A Ga atom (bonded to 4 O; 2.80 Å from the defect) at interstitial H (charge -1; as H on metal; nearest metals In at 1.9 Å, In at 2.0 Å, Ga at 2.7 Å, Ga at 2.8 Å and Zn at 3.0 Å) in amorphous InGaZnO4 (cooled at 3 K/ps) was studied in r2SCAN (remark: not checked against measurements; a learned potential made the glass; usually not the lowest form at this charge; without the cell's charged background, about 0.2 eV higher per unit of positive charge; with the core hole its sign may differ), where its initial-state Ga 1s binding-energy shift (relative to its element's mean in the defect-free film) equals 0.01 eV and its initial-state Ga 1s binding-energy shift (relative to the same atom without the defect) equals 0.04 eV.